Calculations on a (010) surface slab of TiSi (≈9 Å thick, Si → Al substitution at the outermost Si sites) with DFT-LDA yield an electron work function of 4.30 eV.